beta-Si3N4 (P63/m), P on Si's site next to a vacancy of Si, charge -3, Cs symmetry, local vibrational mode: the 2nd highest of 3 found about its light atoms, mostly of atoms other than the defect's P, in a phonon gap / r2SCAN (remark: further local modes may be missing) / fraction of the mode's kinetic energy on an N atom 1.72 Å from the defect's P (larger fraction of 2 such atoms): 0.39 / mode kinetic energy fraction on N at 1.72 Å from the defect P atom (lower value of 2 such neighbors): 0.26 / KE(defect P)/KE(mode): 0.05
Σ9 [11̄0] (111)//(1̄1̄5) asymmetrical tilt boundary in FCC Cu / PBEsol (remark: the same calculation in r2SCAN missed its lab check; a lower structure may exist; may depend on the cell's size) / excess energy of the grain boundary per unit area: 0.754 J/m^2
gas-phase dissociative electron attachment e⁻ + NiCp → Ni⁻ + Cp / r2SCAN-D4//ωB97X-D3(BJ) (remark: not checked against measurements) / thermochemical threshold at 0 K: 1.78 eV
reaction of aqueous OH⁻ with Si(OSiH₃)(SiH₃)₂-H (a cluster model of the native oxide on silicon) that breaks the Si-H bond, associative attack at 1 molar etchant, with 3 more water molecules included explicitly / LC-ωPBE-D3(BJ)/SMD//B3LYP-D4 (remark: this method missed its lab check; the change with temperature is unreliable; rough, as its top isn't a saddle) / lg(k/s⁻¹) per bond from Eyring theory at 80 °C and c(etchant) = 1 mol/L: 4.7
B₂H₆ on the bare (010) surface of orthorhombic NiSi (Pnma, b the shortest lattice parameter), 0.89 intact molecules per nm² / RPBE (remark: not checked against measurements; the thin slab distorts; the surface is metastable, as it has a lower form; at best metastable, as a reacted form is lower in r2SCAN+rVV10; a bond of the surface opens) / adsorption energy (negative if bound): -0.14 eV
a-HfO₂ with a surface OH coverage of 6.7 per nm², reaction [C4H9S]* + HfCp(NMe2)3 → NMe2* + [C4H9S]Hf(C5H5)(NMe2)2 (HfCp(NMe2)3 = (cyclopentadienyl)tris(dimethylamido)hafnium) at a full inhibitor layer of butanethiol (bound by BuSH + OH* → C4H9S* + H2O; 3.3 per nm²), lateral cell area: 1.19 nm² / r2SCAN+rVV10 (remark: not checked against measurements; from a constrained structure, not a true saddle; one patch of a glass that a learned potential made) / transition-state energy relative to the separated reactants: 0.52 eV / activation barrier from the adsorbed state: 1.37 eV
surface reaction AlH(CH₃)₂(ads) + RuCl₄(ads) → AlH(CH₃)₂Cl(ads) + RuCl₃(ads) on Al-terminated RuAl(100) / RPBE//rev-vdW-DF2 (remark: this method puts whole depositions too far uphill; a bond is so stretched that an adsorbate may be little more than its pieces) / energy of reaction with all species adsorbed separately: -0.29 eV
dissociation step *Si(CH₃)₃(OH) → *Si(CH₃)₂(OH) + *CH₃ on the (0001) facet of Ru / r2SCAN+rVV10//rev-vdW-DF2 (remark: the same calculation in rev-vdW-DF2 missed its lab check) / activation energy from the adsorbed reactant: 0.76 eV / TS energy vs. gas-phase reactant: -0.35 eV
Pt₂Si (platinum silicide) (I4/mmm, No. 139), hop of a host Si atom into an adjacent Si vacancy, 4.08 Å hop along (-0.5, 0.5, -0.5) in fractional coordinates / RPBE (remark: not checked against measurements; the jump passes through an intermediate minimum) / energy barrier E_b: 3.41 eV
the transition state of the gas-phase oxidative addition WCp2 + SiH4 → WH(SiH3)Cp2, triplet path / ωB97X-D3(BJ) / breaking Si–H bond length: 1.54 Å / breaking-bond Si-H MBO: 0.76 / r_W–Si (forming bond): 2.89 Å / Mayer bond order of the incipient W···Si bond: 0.33 / r_W–H (forming bond): 2.21 Å / Mayer bond order of the incipient W···H bond: 0.15
clean (110) surface of tungsten, reaction Hf(NMe2)4 → Hf(NMe2)3* + NMe2* (Hf(NMe2)4 = tetrakis(dimethylamido)hafnium) at a full inhibitor layer of butylamine (bound by BuNH2 → C4H10N* + ½ H2; 6.1 per nm²), supercell area 1.48 nm², p_gas = 10 Pa / transition-state theory on optB88-vdW//r2SCAN+rVV10 (remark: not checked against measurements; a surface atom is drawn up, over an unknown barrier; from a constrained structure, not a true saddle; with estimated vibrations) / log k (base 10, k in s⁻¹) for the surface reaction from the adsorbed state at 250 °C: -83.2
self-trapped holes (a peroxide at charge +2) in amorphous Ga-Zn oxide (Ga:Zn = 5:1), on atoms within a few Å of an O site at the top of the valence band, originally bonded to Ga at 1.75 Å, Ga at 1.79 Å / r2SCAN (remark: a learned potential made the glass; not checked against measurements, and a related check on crystals missed; a single hole may be bound too weakly; one site in one model; the holes would rather be in the valence band) / (+2/+1) double donor level below the conduction band: 2.17 eV / (+1/0) donor level below the conduction band: 2.21 eV / (+2/+1) double donor level above the valence band: -0.01 eV / (+1/0) donor level above the valence band: -0.05 eV
alpha-quartz SiO2 (P3221), vacancy of O, net spin 0 μB at charge +2 and 1 μB at charge +1 / HSE06 (remark: one charge is never the lowest (negative U)) / generalized coordinate change ΔQ, charge states +2/+1: 3.98 amu^½ Å / maximum atomic displacement between charge states +2 and +1: 0.62 Å
alpha-Al₂O₃, Mg atom occupying an Al lattice site (Mg_Al), charge 0, spin 1/2, about C1 symmetry, nucleus: Al with 6 O at 1.83 to 2.05 Å, 2.05 Å from the atom with the most spin / HSE06 (remark: the isotropic part lacks core polarization) / smallest-magnitude principal component of A(²⁷Al): -7.36 MHz / intermediate-magnitude principal component of A(²⁷Al): -9.65 MHz / largest-magnitude principal component of A(²⁷Al): -10.0 MHz
gaseous Mo(C6H6)(CO)3, name: (benzene)tricarbonylmolybdenum / binary-encounter-Bethe (BEB) theory on Hartree-Fock orbitals with an ωB97M-V threshold (remark: not checked against measurements; Hartree-Fock's electronic state may differ from DFT's) / electron-impact TICS at 8 eV: 0.296 Å² / electron-impact TICS at 10 eV: 1.54 Å² / electron-impact TICS at 12 eV: 2.77 Å² / electron-impact TICS at 15 eV: 4.77 Å² / electron-impact TICS at 20 eV: 9.11 Å² / electron-impact TICS at 30 eV: 16.7 Å²
Σ5 (430)/(100)[001] asymmetric tilt grain boundary in bcc Mo / PBEsol (remark: the same calculation in r2SCAN missed its lab check) / excess energy of the grain boundary per unit area: 2.110 J/m^2
cubic BP, Fe interstitial (Feᵢ) / r2SCAN with HSE06 band edges (remark: a lower state may be missing) / zero-phonon line for electron capture in charge state +1: 1.49 eV / Franck–Condon relaxation energy on electron trapping by the +1 charge state: 0.12 eV / average vibrational quantum for electron capture by a centre of charge +1: 59 meV / lower bound on the Huang–Rhys factor S for electron capture in charge state +1: 2.0 / classical activation energy for non-radiative electron capture by a centre of charge +1: 4.01 eV / full width at half maximum of the emission band at 300 K for electron capture at charge +1: 0.22 eV
InP (indium phosphide), Sb atom occupying an In lattice site (Sb_In), neutral charge state / r2SCAN / Sb off-centering distance d_off: 0.00 Å
amorphous TiO2 with 4.1 OH per nm², tricarbonyl(trimethylenemethane)ruthenium adsorbed, 1.46 nm² cell, gas at 10 Pa / transition-state theory on optB88-vdW//r2SCAN+rVV10 (remark: not checked against measurements; one patch of a glass that a learned potential made) / log10 θ_mol,eq (fractional, non-reactive) at 250 °C: -4.6
I⁻ formation from gaseous YI₃ by electron-induced ion-pair dissociation, leaving YI₂⁺ / r2SCAN-D4//ωB97X-D3(BJ) (remark: not checked against measurements) / thermochemical threshold at 0 K: 7.30 eV
InGaZnO4 (P2/m), N on O's site next to Si on Ga's site, Ga and Zn ordered in rows, charge +1, spin 1/2, on the O site with 2 Ga and 2 Zn at a mean 2.03 Å, about C1 symmetry, nucleus: Zn with 3 O at 1.97 to 2.00 Å and 1 N at 2.04 Å, 2.04 Å from the atom with the most spin / PBEsol on HSE06 geometries / zinc-67 nuclear quadrupole coupling constant (NQCC): -7.78 MHz / spin density integrated over the atom's Voronoi cell: 0.010 electrons
clean Si(001)-2×1, band of the Sn-H stretch of SnH3 bonded to Si (the lower in wavenumber of 2 such; one mode per cell) at the reacting site after the step SnH4(g) → SnH3* + H* (at the two atoms of one dimer (bare Si and bare Si)), 2.4 nm² cell / rev-vdW-DF2 (remark: the product may have lower forms) / average length of the bonds undergoing the stretching vibration: 1.736 Å
hydroxylated (1̄11) face of monoclinic-phase ZrO₂ bearing 4.5 bridging OH groups per square nanometer, surface Zr atom (bonded to 6 O, and to N of the adsorbate; 1.5 Å below the adsorbate-free surface's top heavy atom) beside the adsorbed product of the step O-Zr(C5H5)(NMe2)2* + H2O → O-Zr(C5H5)(NMe2)(OH)* + HNMe2 (earlier: ZrCp(NMe2)3 binds at O-H and loses NMe2 as HNMe2), surface coverage 0.75 nm⁻² / r2SCAN on r2SCAN+rVV10 geometries (remark: the product may have lower forms) / Zr Bader charge (ground state): 2.65 e / Zr Bader charge (core-hole state, incl. hole charge): 2.68 e
gaseous TaOI2, name: diiodooxotantalum / r2SCAN-D4//ωB97X-D3(BJ) (remark: not checked against measurements; a ground state's spin is unsure; probably a little low, as the bonds to iodine come out too short) / anion vertical detachment energy: 2.06 eV